First-principles data

crystal; symmetry; system; method; remark; result; lab value
TlNiF6; R-3; -; r2SCAN+rVV10; -; "density 6.17 g/cc; formation energy with respect to competing phases 68 meV/atom; cohesive energy (E_coh) 3.53 eV atom⁻¹"; -
Pb₇Bi₄Se₁₃; C2/m; point defect V(Se) (q = 0); r2SCAN; -; change in total cell magnetization due to one vacancy 0.00 μB; -
Gd11YAl20O48; F222; (001) surface; r2SCAN; may be polar; surface energy per unit area 2.1 J m-2; -
Ta3Ge; I-4; -; r2SCAN; -; "density 14.82 g/cc; formation energy with respect to competing phases 19 meV/atom; cohesive energy (E_coh) 7.20 eV atom⁻¹; total DOS at the Fermi energy 0.62 per eV per atom"; density 14.83 g/cm³ (Fe3P type, X-ray density, X-ray powder diffraction)